First-principles data

Gd5Si3/6H-SiC(0001) contact / r2SCAN / interface energy: 1.55 J/m²
YZn/3C-SiC(110) contact / r2SCAN / interface energy: 1.59 J/m²
Au5Sn/H-terminated diamond(110) contact / r2SCAN / interface energy: -0.50 J/m²
Pd2B/BP(110) contact / r2SCAN / interface energy: 1.28 J/m²